Calculated properties

At the HSE06 on r²SCAN geometries level, an O atom (bonded to 2 In, 1 Ga and 1 Zn at 1.81 to 2.35 Å) in amorphous mixed oxide of indium, gallium and zinc in the atomic proportions 1:1:2 (undefected host, quenched structure no. 4) (remark: such values missed their lab check; a learned potential made the glass) shows a quadrupole coupling C_Q of ¹⁷O of -3.79 MHz. According to PBE0-D3(BJ)//ωB97X-D3(BJ), the gas-phase protolysis Mo(CH2CHCH2)Cp(CO)2 + HI → MoCpI(CO)2 + CH3CHCH2 (remark: the same calculation in ωB97M-V missed its lab check on transition metals' reaction enthalpies) has a reaction enthalpy at 298 K of 1.3 kJ/mol. According to DFT-r2SCAN, a Ga atom (bonded to 5 O; 3.95 Å from the defect) at interstitial H (charge +1; as a hydroxyl; nearest metals In at 2.7 Å, In at 2.7 Å, In at 2.7 Å, Ga at 3.0 Å and In at 3.3 Å) in amorphous In-Ga oxide (In:Ga = 1:1) (remark: such values missed their lab check; a learned potential made the glass) has a quadrupole coupling C_Q of ⁷¹Ga of 9.7 MHz and a field-gradient asymmetry η of 0.82. According to DFT-PBEsol, Cl substituting for Co at the coincidence interface of Si-terminated CoSi2(111) with Si-terminated 3C-SiC(111) (one solute atom per 1.10 nm², matched at 9:13 surface cells, rotated by 13.9°, SiC strained by 1.5% and 1.5%) (remark: not checked against measurements; an idealized interface, with no sites tried inside the SiC; a lower, rearranged form isn't counted) has a segregation energy from a substitutional site in bulk CoSi2 (negative if bound) (most stable site) of -0.86 eV. According to PBEsol + Landauer transport, the Σ29 (423)[11-2] symmetric tilt grain boundary in bcc Mo (remark: the same calculation in r2SCAN missed its lab check) has a specific resistance of 0.800 fΩ m², a mean electron reflection probability of 49.8 % and a Landauer conductance per area of 0.6226 ×10¹⁵ S/m². At the DFT-PBEsol level, the open step along [1-100] on the (0001) surface of cobalt metal in P6₃/mmc (vicinal (1 1 2̄ 10), 6.1 Å terraces, step height 1 ML, no reconstruction, avg. of 2 alternating steps) (remark: such dipoles came out smaller than the few measured ones) shows a step dipole moment per period (positive if it lowers the work function) of 0.385 D. According to r²SCAN+rVV10, the reaction O-H* + HfCl4 → O-HfCl3* + HCl (first ligand exchange) on AlN(101̄0) surface with every top-layer Al capped by one OH and every top-layer N capped by one H (slab model with a 0.93 nm² lateral cell) has a H-Cl distance at the transition state (a bond that the reaction forms) of 1.69 Å, a Hf-O distance at the transition state (a bond that the reaction forms) of 2.08 Å, a O-H distance at the transition state (a bond that the reaction breaks) of 1.08 Å, a Hf-Cl distance at the transition state (a bond that the reaction breaks) of 3.19 Å and a lower bound on the transition state's imaginary frequency of 81 cm-1. At the ωB97M-V//ωB97X-D3(BJ) level, the gas-phase ion-pair formation e⁻ + CH2(SiMe3)2 → (CH3)3SiCH2Si(CH2)(CH3)2⁺ (rearranged) + H⁻ + e⁻ (parent molecule: bis(trimethylsilyl)methane) (remark: not checked against measurements) shows a thermochemical threshold energy at 0 K of 9.29 eV. At the PBEsol on HSE06 geometries level, B on Ga's site next to a vacancy of Ga in wurtzite GaN in P63mc (charge -2, spin 1/2, about C1 symmetry, nucleus: B with 4 N at 1.60 to 1.66 Å, part of the defect, 1.6 Å from the atom with the most spin) shows an isotropic ¹¹B hyperfine coupling a of -14.5 MHz, an axial ¹¹B hyperfine coupling b (A∥ = a + 2b) of 2.00 MHz, a quadrupole coupling eQVzz/h of ¹¹B of -0.39 MHz and a net spin on the atom (in its Voronoi cell) of -0.005 electrons. At the DFT (LDA) level, ZrO₂ (polar orthorhombic, No. 29) doped with Ga and Nb on 6.25% and 6.25% of the cation sites respectively (σ = 0, Zr₂₈Ga₂Nb₂O₆₄ SQS (one configuration), homogeneous P reversal through Pbcm, O anions traversing the metal planes) (remark: not checked against measurements) shows a switching barrier of 119.5 meV per formula unit, an energy of the reversed state relative to the start, with the dopants left in place of 3.6 meV per formula unit and a spontaneous polarization (half the charge switched along c) of 70.8 μC/cm². At the PBE0-D3(BJ) level, gaseous AlH2(Me-amd) (Me-amd: N,N'-dimethylacetamidinate) shows a shortest Al-N distance (centre to ligand) of 1.928 Å, a longest Al-N distance (centre to ligand) of 1.931 Å, a Al-H distance (centre to ligand) of 1.593 Å, an intrinsic atomic orbital charge on the central Al of 0.83 e and a Bader charge on the central Al of 2.34 e. At the DFT-HSE06 level, an O–Si defect pair (Oᵢ–Si(Ga)) in β-gallium sesquioxide in C2/m (lowest-energy configuration for each charge state) (remark: not checked against measurements) shows a transition level above valence band (+1/-1) of 2.84 eV, a pressure coefficient of the transition level's height above the valence band (+1/-1) of -2 meV/GPa and a pressure coefficient of the transition level's depth below the conduction band (+1/-1) of 48 meV/GPa.